Simulation summary

* orthorhombic Ca2RhO4 (Pbam): r2SCAN Ca 3d partial density of states at the Fermi level per eV per Ca atom 0.018, Rh 4d partial density of states at the Fermi level per eV per Rh atom 0.82, O 2p partial density of states at the Fermi level per eV per O atom 0.13
* orthorhombic Zr5Al2Te2 (Cmce): r2SCAN L* value 74, colour parameter a* 0.00, b* (CIELAB color) 5, C*_ab 5
* hexagonal Sc4C2SbSe (P-6m2): r2SCAN elastic tensor component C11 217 GPa, elastic tensor component C12 68.2 GPa, elastic tensor component C13 58.5 GPa, elastic tensor component C33 221 GPa, elastic tensor component C44 71.3 GPa
* tetragonal Ti3Mn2In (P4/mmm): r2SCAN average Bader volume of Ti 10.8 Å3, average Bader volume of Mn 17.3 Å3, average Bader volume of In 23.1 Å3
* cubic YScPdZn (F-43m): r2SCAN intensity reflection coefficient at 450 nm 24 %, intensity reflection coefficient at 550 nm 42 %, intensity reflection coefficient at 633 nm 55 %, intensity reflection coefficient at 650 nm 56 %
* orthorhombic Ni13Pt3 (Amm2): r2SCAN N(E_F) 1.24 per eV per atom
* tetragonal Cs2CuHgCl6 (I4/mmm): r2SCAN+rVV10 m_e* in the ab plane 3.2 m₀, electron effective mass along the c axis 4.7 m₀
* tetragonal Ru4RhPt4 (I4/mmm): r2SCAN L* value 91, colour parameter a* 1, b* (CIELAB color) 2, C*_ab 3